Simulation summary

Formula; Symmetry; Method; Remark; Result
AlBiCsH; P3m1; r2SCAN+D3(BJ)-ATM; doubtful; reciprocal of the direction-averaged inverse hole effective mass 0.142 mₑ
Ag₂MgS₄Si; I4̄2m; vdW-DF-C09; doubtful; reciprocal of the direction-averaged inverse hole effective mass 1.058 mₑ
AgBO2; I-42d; HSE06; doubtful; reciprocal of the direction-averaged inverse hole effective mass 2.036 mₑ
Al₃AsSb₂; Pmm2; AM05; -; reciprocal of the direction-averaged inverse hole effective mass 0.296 mₑ
In2Ga3As5; Imm2; mTASK; -; reciprocal of the direction-averaged inverse hole effective mass 0.132 mₑ
Sc3InGaN5; R3m; PBEsol; -; "reciprocal of the direction-averaged inverse hole effective mass 0.586 mₑ; modulus of rigidity (Hill average) 111.0 GPa; isotropic Young's modulus in the Voigt–Reuss–Hill (VRH) scheme 282.7 GPa; single-crystal elastic constant C11 398.4 GPa; single-crystal elastic constant C12 132.1 GPa"
HgS₂Se₂Zn₃; Pm; r2SCAN; -; reciprocal of the direction-averaged inverse hole effective mass 0.330 mₑ
Cl₅CsIn₄; I4/m; WC; -; reciprocal of the direction-averaged inverse hole effective mass 0.759 mₑ
CsRbCa2As2; P4mm; MS0; -; reciprocal of the direction-averaged inverse hole effective mass 1.077 mₑ
AuBrO₂Sr₂; R3̄m; r2SCAN; doubtful; reciprocal of the direction-averaged inverse hole effective mass 6.383 mₑ
CdPb₄STe₄; R3m; PBEsol; -; "reciprocal of the direction-averaged inverse hole effective mass 0.198 mₑ; modulus of rigidity (Hill average) 20.60 GPa; isotropic Young's modulus in the Voigt–Reuss–Hill (VRH) scheme 54.29 GPa; single-crystal elastic constant C11 76.17 GPa; single-crystal elastic constant C12 35.30 GPa"
Al₄AsP₂Sb; Pmm2; mTASK; -; reciprocal of the direction-averaged inverse hole effective mass 0.365 mₑ